DFT results

| crystal | system | theory | remark | trap level Et(+2/+1) above EV of monoclinic HfO2 [eV] | trap level Et(+1/0) above EV of monoclinic HfO2 [eV] |
|---|---|---|---|---|---|
| N on O's site near the interface of monoclinic HfO2(001) on amorphous SiO2 | monoclinic HfO2, 0.5 Å from interface 2, Hf CN = 2, Si CN = 1 | TASK | one site in one model; involves a charge at which the stack's own anions bond to each other; the same calculation in HSE06 missed its lab check | 0.37 | 0.48 |